Within HISS, O_i point defect near the interface of a-HfO₂ on a-In₃GaZn₂O₈ (4.3 Å into the amorphous In₃GaZn₂O₈ layer from interface #2, charge-+2 geometry bonded to 1 In + 2 O, charge--2 geometry bonded to 3 In + 1 Zn) (remark: one site in one model; not converged with the cell's size; its depth differs with its charge; the same calculation in HSE06 missed its lab check) is found to have an E(+2/0) − EV, with EV of amorphous In₃GaZn₂O₈ of 1.13 eV.
Within TASK, O_i point defect near the interface of a-Al₂O₃ on a-In₃GaZn₂O₈ (2.2 Å into amorphous Al₂O₃ from interface 1, bonded to 1 Al + 1 In + 1 O at charge +2 and to 2 Al + 1 In at charge -2) (remark: one site in one model; the defect moves or rebonds away from this site; not converged with the cell's size; its depth differs with its charge; the same calculation in HSE06 missed its lab check) is found to have an E(-1/-2) − EV, with EV of amorphous In₃GaZn₂O₈ of 1.24 eV.